DFT results

| Compound | System | Method | Remark | Quadrupole coupling eQVzz/h of ²⁷Al [MHz] | Net spin on the atom (in its Voronoi cell) [electrons] |
|---|---|---|---|---|---|
| corundum (Al2O3) | hafnium–silicon complex (Hf_Al–Si_Al), charge +1, spin 1/2, about C3 symmetry, nucleus: Al with 6 O at 1.80 to 2.10 Å, 2.94 Å from the atom with the most spin, mean of 3 alike | DD-PBE0 on HSE06 geometries | this charge is never the stable one | -5.24 | -0.001 |